Crystal, Symmetry, Method, Remark, Energy difference ΔE with respect to the Pccn phase [meV per atom]
silicon(IV) oxide, I4_1/amd, BKS (force field), -, -119.2
fluorite-type germanium(IV) oxide, -, PBE+D3(BJ), doubtful: it includes the strain energy of another functional's geometry, 523.1